DFT (r2SCAN) predicts that cubic Ag₃Sn₂Ge₃P₆ (space group I4̄3m) has a theoretical density of 5.47 g/cm³, a ΔE vs. competing phases of -12 meV/atom and a cohesion energy of 3.43 eV/atom.
DFT (r2SCAN) predicts that In2Ga3O6N (space group P3m1) has a phononic thermal conductivity κ_ph parallel to the crystallographic a axis at room temperature from the BTE at the r2SCAN level of 22.05 W/mK, a κ_L along b at room temperature (r2SCAN, phonon BTE) of 22.05 W/mK, a c-axis κ_lat at room temperature from first-principles Boltzmann transport (r²SCAN) of 13.31 W/mK, a phonon mean free path at which the normalized cumulative κ_L reaches 0.5 (BTE with r2SCAN, T = 300 K) of 103.5 nm, an isotopically pure average lattice thermal conductivity at room temperature (r2SCAN, BTE) of 19.29 W/mK and a four-phonon scattering fraction for heat-carrying modes at room temperature from the Boltzmann transport equation with r2SCAN of 3.2 %.
DFT (r2SCAN) predicts that PbLaCoRuO6 (space group Pc) has a total magnetic moment per atom of 0.00 Bohr magnetons per atom.
r²SCAN, from the optical spectrum gives tetragonal ScAlZr₁₂N₁₆ (space group P4/mmm) a free-carrier plasma energy of 5.11 eV.